First-principles data

Formula; Space group; Theory; Remark; E_mix (ref. SrSnO₃ and CaSnO₃, both Pm3̄m) [meV/atom]
SrCaSn₂O₆; Fm3̄m; LDA; doubtful: the cell and its end members may not have kept one structure; 1.075